Compound & Symmetry & Case & Functional & Energy of formation [eV/atom] & measured \\
\hline
BeB4S7 & C2 & - & r2SCAN meta-GGA & -0.55 & - \\
AcBr3 & R-3c & - & r2SCAN meta-GGA & -2.28 & - \\
NiAs-type platinum monobismuthide & - & - & r2SCAN meta-GGA & -0.28 & - \\
Sc2Sb & P4/nmm & - & r2SCAN+rVV10 & -0.92 & - \\
Ti4O7 (tetratitanium heptaoxide) & C2/m & - & r2SCAN meta-GGA & -3.26 & Ti4O7 (P-1): formation enthalpy = -3389.6 kJ/mol (298 K) \\
TbCoC2 & Amm2 & - & r2SCAN meta-GGA & -0.39 & - \\
Li5AgTa2Te8 & P-42m & - & r2SCAN meta-GGA & -0.71 & - \\
PtVB5P6O26 & P2 & - & r2SCAN meta-GGA & -2.32 & - \\
Ni2O3 & C2/m & - & r2SCAN+U & -0.89 & Ni2O3 (phase not stated): formation enthalpy = -489.5 kJ/mol \\
Y2TeSe & R-3m & - & r2SCAN+rVV10 & -1.81 & - \\
TaW2GeSi5 & I4mm & - & r2SCAN meta-GGA & -0.27 & - \\
KFe2P2 & I4/mmm & - & r2SCAN meta-GGA & -0.50 & - \\
ZnHfF6 & Fm-3m & - & PBE0 & -3.43 & - \\
MgCdIn2 & P4/mmm & - & r2SCAN+rVV10 & -0.06 & - \\
Ti3Ta3C4N2 & P-3m1 & - & r2SCAN meta-GGA & -1.16 & - \\
Li2ScHO2 & P-3m1 & - & r2SCAN meta-GGA & -2.27 & - \\
HfPd2Ag3 & P4/nmm & - & r2SCAN meta-GGA & -0.39 & - \\
Zn2AsI & Pmmn & - & r2SCAN+rVV10 & -0.36 & - \\
MoNS & R-3m & - & r2SCAN+rVV10 & -0.66 & - \\
Ba8Fe7GaSi4O28 & P2 & - & r2SCAN+U & -2.66 & - \\
HfTa6TeO20 & P-4m2 & - & HSE06 hybrid DFT & -2.69 & - \\
Fe3Al2Si3 & P-1 & - & r2SCAN meta-GGA & -0.29 & - \\
Cs3AgAl4O8 & P-1 & - & GGA-PBEsol & -2.34 & - \\
CdZnSb2 & P212121 & - & r2SCAN+rVV10 & -0.05 & - \\
Lu6IrO12 & R-3 & - & r2SCAN meta-GGA & -3.23 & - \\
YAgSnTe3 & Imm2 & - & HSEsol & -0.77 & - \\
In3Ga4 & Pbcm & - & r2SCAN meta-GGA & 0.08 & - \\
MgZn3Si3As6S & R3 & - & r2SCANh & -0.46 & - \\
AgZn2GaSe4 & Pc & - & r2SCAN meta-GGA & -0.68 & - \\
Cs2HgCd2Te3S & C2 & no spin & r2SCAN meta-GGA & -0.83 & - \\
Bi3SiS6 & Cmc21 & - & r2SCAN+rVV10 & -0.43 & - \\
SbTeBr & Pnma & - & r2SCAN+D4 & -0.38 & - \\